Simulation summary

formula  space group  case  method  remark  result
(1 0 0) LaOsGe3 surface  No. 107  4.4-Å-thick slab  HSE06  -  calculated band gap 0.00 eV
Mg2Ga  P63/mmc  (0001) surface, 14.4 Å film  vdW-DF2  -  work function 3.84 eV
CdSn5Se6  C2/m  (010) surface, 12.5 Å film  HSE06  -  calculated band gap 1.20 eV
Ti2Cr2CN3  No. 166  neutral chromium-on-titanium antisite defect, periodic cell with 32 atoms  r2SCAN  -  density of states within about 0.4 eV of the Fermi level 0.464 states/eV per atom; spin polarisation near the Fermi level 37.70 %; net spin moment of the cell 21.97 μB; largest spin moment on one atom 2.442 μB
PtAg3  No. 221  iron on the silver site, 8.33% Fe-doped  PBEsol+DMFT  -  largest lasting moment of a d shell in the paramagnet 2.884 μB; largest instantaneous moment of a d shell 2.974 μB
La2Rh3ZnSi4  No. 115  neutral silicon-site vacancy (site 2 of 3), 40-atom supercell, referenced to the pure elements  HSE06  doubtful: it includes the strain energy of another functional's geometry  formation energy 2.11 eV
La4Ge3  No. 220  silicon on the germanium site, 1/12 substitution  optB88-vdW  -  density of states within about 0.4 eV of the Fermi level 0.564 states/eV per atom
Sr5Ge3  No. 140  silicon on the germanium site (8-fold site), 1/12 substitution  r2SCAN  -  density of states within about 0.4 eV of the Fermi level 0.422 states/eV per atom